formula  space group  system  functional  remark  result
Ba5Ga5Ge  P-6m2, No. 187  -  PET-OMAD-S (machine-learned potential)  -  elastic constant C44 14.38 GPa; Poisson's ratio ν_H in the Hill approximation 0.255; v_L (polycrystal) 3.079 km/s; polycrystalline transverse sound velocity 1.765 km/s; Debye temperature (elastic) 190.5 K
CaAgZnSi2  F222  F222 order  SCAN+rVV10  doubtful: it includes the strain energy of another functional's geometry  ΔE relative to the I-4m2 configuration -1.201 meV atom⁻¹